DFT results

With r2SCAN, we obtain for heavily doped InGaZnO₄ (R3m) in which 1.4×10²¹ lead atoms per cm³ replace 11.1% of the gallium atoms (crystal with Ga and Zn in separate layers, periodic array of neutral dopants, at the undoped r2SCAN lattice, no spin-orbit coupling) (remark: not checked against measurements; its carriers are neither clearly free nor bound) a VBM shift upon doping, with host-core alignment of 0.016 eV, a Bloch character retained by the valence band edge of 95 %, a Pb contribution to the valence band maximum of 0.1 % and an Ev(minority spin) − Ev(majority spin) of 0.014 eV.
Calculations on the reaction P-O + HBr → P-Br + H-O of one molecule with one P-O bond in P-doped silica glass (PSG, atomic P/Si = 1/8, Si₃₂P₄O₇₄ supercell) (at one 1.54 Å bond picked as typical, with the attacked P bonded to 4 O, and the leaving O to 1 P and 1 Si at an angle of 157° to the bond, in the product) with r2SCAN+rVV10 (remark: the glass is a bond-switching model) yield a P–O distance for the scissile bond (attacked to departing atom) of 3.00 Å, a P–Br distance (attacked atom to the molecule's Br) of 2.17 Å, a distance between the Br of the molecule and the transferred H of 4.16 Å and a separation between the departing oxygen and the hydrogen being transferred of 0.96 Å.
With harmonic transition-state theory on r2SCAN+rVV10//rev-vdW-DF2, we obtain for SiHF(a) → SiH(a) + F(a) on CoSi₂(110)-Co/Si (remark: the same calculation in rev-vdW-DF2 missed its lab check on barriers) a log10 of the forward rate constant in s⁻¹ at 200 °C of 5.0, a log10 of the forward rate constant in s⁻¹ at 300 °C of 6.3, a log10 of the forward rate constant in s⁻¹ at 400 °C of 7.2 and a log10 kb (s⁻¹ per site, unit coverages) at 300 °C of 2.9.
With PBEsol ΔSCF on r2SCAN+rVV10 geometries, we obtain for a C atom (bonded to H, C and 2 Co, and to Ti of the surface) of intact adsorbed dicobalt hexacarbonyl tert-butylacetylene on clean C54 TiSi₂(001) surface (coverage 0.64 per nm²) (remark: its lab check passed, but had no case like this; the thin slab distorts; the surface is metastable, as it has a lower form; partly dissociated, with a bond stretched by over 18%) a binding energy of the C 1s photoemission line (zero at the Fermi level, calibrated using one measured line) of 283.74 eV.